DFT results

At the PBEsol level, the (11-20) CoNiCu2 surface (P3m1, #156) (thickness t = 5.0 Å) shows an average distance from each atom to its closest neighbor of 2.374 Å, a distance between the top and bottom atomic planes of the slab of 3.629 Å and a shortest interatomic distance d_min of 2.317 Å.

According to HSE06, the (100) tetragonal double perovskite strontium zinc tungstate surface (thickness t = 11.1 Å) has an average distance from each atom to its closest neighbor of 1.986 Å, a distance between the top and bottom atomic planes of the slab of 11.04 Å and a shortest interatomic distance d_min of 1.761 Å.